Simulation summary

Formula	Space group	System	Theory	Remark	Result
Cu2WS2Se2	Fmm2	-	MACE-MPA-0+D3(BJ) (machine-learned potential)	-	ΔHf -0.35 eV per atom
RuAl2N3	Pmmn	(010) facet, t_film = 8.3 Å	PBE	doubtful: it includes the strain energy of another functional's geometry	γ_surf 1.09 J m⁻²